DFT results

r2SCAN gives the Hf₃Fe₂In (110) surface in P4/mmm (12.9 Å film) a work function of 4.32 eV.